an independent-particle absorption spectrum (r2SCAN, shifted to HSE06's gap) run on Ag2BeSiTe4 in I-42m, gap: HSE06, wavelength: 589, thickness: 500 finished: calculated blueshift of the optical absorption onset from the electronic band gap = 0.19 eV, refractive index at 589 nm = 3.09, Δn at 589 nm = 0.570
an independent-particle absorption spectrum (r2SCAN, shifted to HSE06's gap) run on SrY2O4 in Pnma finished: calculated blueshift of the optical absorption onset from the electronic band gap = 0.65 eV, Δn at 589 nm = 0.037, refractive index at 589 nm = 1.93